Simulation summary

At the PBE level, Ni₄PtPdCo₂ in P2/m, No. 10 (1/1 superlattice) shows a magnetization M of 0.9 Bohr magnetons per atom.

At the PBEsol level, Mg₃Sb₂P₄ in P4̄3m, No. 215 shows an E_f of -0.1 eV per atom.

At the r2SCAN+rVV10 level, a sheet of BiSbSTe2 (two layers, parallel, Te over Te) (remark: doubtful) shows an electron affinity of 5.5 eV.

According to PBE+D3(BJ), a sheet of CdCl2 (two layers, turned 180°, Cl over Cl) has an electron affinity of 4.2 eV.

At the PBEsol level, Sr2Ca2As2O in Cmm2 (2 + 2 superlattice) shows an E_f of -1.7 eV per atom.

At the MACE-MPA-0 (machine-learned potential) level, ordered Al₀.₅In₀.₅BN₂ in P3m1, No. 156 (1/1 superlattice) shows a bulk modulus of 197 GPa.

At the r²SCAN level, CuCsS₂ in Cmcm, No. 63 shows a mean atomic volume of 35 Å^3/atom.

At the PBEsol level, ordered Mo₀.₅W₀.₅AlN₂ in P3m1, No. 156 (2/2 superlattice) shows a DOS within ~0.4 eV of EF of 0.585 states/eV per atom.